{"formula": "iron cobalt germanide (FeCo₅Ge₃)", "sg": "P6₃/mcm", "xc": "r2SCAN meta-GGA", "bulk modulus [GPa]": 189}
{"formula": "FeCo4Al", "sg": "P3m1", "xc": "r2SCAN meta-GGA", "bulk modulus [GPa]": 186}
{"formula": "thallium mercury tin selenide (Tl₂HgSnSe₄)", "sg": "I-42m", "xc": "r2SCAN+rVV10", "bulk modulus [GPa]": 31}
{"formula": "Y₂CoRu₃ intermetallic", "sg": "R-3m", "xc": "r2SCAN meta-GGA", "bulk modulus [GPa]": 155}